Computed values

With HSE06+SOC, we obtain for hole-type charge carriers in titanium tin oxide TiSn3O8 [Immm, orthorhombic] a thermopower S with 1e+18 carriers/cm³ at 600 K of 646 μV/K, a thermopower S with 1e+19 carriers/cm³ at 600 K of 448 μV/K, a thermopower S with 1e+20 carriers/cm³ at 600 K of 255 μV/K and a thermopower S with 1e+21 carriers/cm³ at 600 K of 97 μV/K.

With r²SCAN+SOC, we obtain for electrons in CaAl2O(BO3)2 [R-3c] a thermopower S with 1e+18 carriers/cm³ at 600 K of -504 μV/K, a thermopower S with 1e+19 carriers/cm³ at 600 K of -308 μV/K and a thermopower S with 1e+20 carriers/cm³ at 600 K of -129 μV/K.

Calculations on hole-type charge carriers in C6H4AgN5 [P-1, triclinic] with HSE06+SOC yield a thermopower S with 1e+18 carriers/cm³ at 600 K of 758 μV/K, a thermopower S with 1e+19 carriers/cm³ at 600 K of 560 μV/K, a thermopower S with 1e+20 carriers/cm³ at 600 K of 362 μV/K and a thermopower S with 1e+21 carriers/cm³ at 600 K of 167 μV/K.

Calculations on n-type carriers in AgCu(BF4)2 [P-3m1, trigonal] with HSE06+SOC yield a thermopower S with 1e+18 carriers/cm³ at 600 K of -534 μV/K, a thermopower S with 1e+19 carriers/cm³ at 600 K of -337 μV/K, a thermopower S with 1e+20 carriers/cm³ at 600 K of -155 μV/K and a thermopower S with 1e+21 carriers/cm³ at 600 K of -41 μV/K.

With r²SCAN+SOC, we obtain for n-type carriers in calcium beryllium phosphide CaBe2P2 [P-3m1, trigonal] (remark: The undoped crystal's own electrons and holes change the coefficient by 10 μV/K or more up to 10¹⁸ per cm³ at 900 K, and the second set's often at heavier doping and lower temperature too. Those values hang on the gap, and on giving electrons and holes the same relaxation time. r2SCAN usually makes a gap too narrow. HSE06 gives these bands a gap of 1.36 eV) a thermopower S with 1e+18 carriers/cm³ at 600 K of -683 μV/K, a thermopower S with 1e+19 carriers/cm³ at 600 K of -485 μV/K, a thermopower S with 1e+20 carriers/cm³ at 600 K of -288 μV/K and a thermopower S with 1e+21 carriers/cm³ at 600 K of -103 μV/K.

Calculations on n-type carriers in calcium zinc phosphate [P-1, triclinic] with HSE06+SOC yield a thermopower S with 1e+18 carriers/cm³ at 600 K of -499 μV/K, a thermopower S with 1e+19 carriers/cm³ at 600 K of -303 μV/K and a thermopower S with 1e+20 carriers/cm³ at 600 K of -128 μV/K.

Calculations on holes in Sn3GeO8 [Immm] with r²SCAN+SOC yield a thermopower S with 1e+18 carriers/cm³ at 600 K of 641 μV/K, a thermopower S with 1e+19 carriers/cm³ at 600 K of 443 μV/K, a thermopower S with 1e+20 carriers/cm³ at 600 K of 251 μV/K and a thermopower S with 1e+21 carriers/cm³ at 600 K of 98 μV/K.

Calculations on n-type carriers in SrAl4Sb2O12 [I4/m, tetragonal] with r²SCAN+SOC yield a thermopower S with 1e+18 carriers/cm³ at 600 K of -479 μV/K, a thermopower S with 1e+19 carriers/cm³ at 600 K of -284 μV/K and a thermopower S with 1e+20 carriers/cm³ at 600 K of -114 μV/K.

Calculations on hole-type charge carriers in sodium yttrium sulfide [R-3m, rhombohedral] with HSE06+SOC yield a thermopower S with 1e+18 carriers/cm³ at 600 K of 706 μV/K, a thermopower S with 1e+19 carriers/cm³ at 600 K of 509 μV/K, a thermopower S with 1e+20 carriers/cm³ at 600 K of 318 μV/K and a thermopower S with 1e+21 carriers/cm³ at 600 K of 150 μV/K.

With r²SCAN+SOC, we obtain for hole-type charge carriers in bismuth copper oxysulfide [P4/nmm, tetragonal] (remark: The undoped crystal's own electrons and holes change the coefficient by 10 μV/K or more up to 10¹⁹ per cm³ at 600 K and up to 10²⁰ at 900 K, and the second set's often at heavier doping and lower temperature too. Those values, of which some even have their sign reversed, hang on the gap, and on giving electrons and holes the same relaxation time. r2SCAN usually makes a gap too narrow. HSE06 gives these bands a gap of 0.97 eV) a thermopower S with 1e+18 carriers/cm³ at 600 K of -124 μV/K, a thermopower S with 1e+19 carriers/cm³ at 600 K of 336 μV/K, a thermopower S with 1e+20 carriers/cm³ at 600 K of 356 μV/K and a thermopower S with 1e+21 carriers/cm³ at 600 K of 173 μV/K.

With HSE06+SOC, we obtain for n-type carriers in barium hafnium titanium oxide Ba3HfTi2O9 [P-3m1, trigonal] a thermopower S with 1e+18 carriers/cm³ at 600 K of -705 μV/K, a thermopower S with 1e+19 carriers/cm³ at 600 K of -507 μV/K, a thermopower S with 1e+20 carriers/cm³ at 600 K of -313 μV/K and a thermopower S with 1e+21 carriers/cm³ at 600 K of -139 μV/K.

Calculations on n-type carriers in KH4F5 [I4_1/a, tetragonal] with r²SCAN+SOC yield a thermopower S with 1e+18 carriers/cm³ at 600 K of -525 μV/K, a thermopower S with 1e+19 carriers/cm³ at 600 K of -329 μV/K and a thermopower S with 1e+20 carriers/cm³ at 600 K of -148 μV/K.